At the r²SCAN molecular dynamics level, the recoil ejection of Si(OH) from the surface of rearranged form of amorphous SiO2 with OH (kick along the outward normal to the group Si(OH) as a whole, which has 3 Si-O bonds to the surface and whose Si lies 1.69 Å below the highest atom, 1.45 nm² cell at 0 K, one trajectory after a recoil of 25.65 eV) (remark: a learned potential made the glass) shows a m(Si(OH)) within the atomic spheres at t = 55.2 fs of 0.01 Bohr magnetons, a m(Si(OH)) within the atomic spheres at t = 66.03 fs of 0.00 Bohr magnetons and a m(Si(OH)) within the atomic spheres at t = 80.16 fs of 0.19 Bohr magnetons.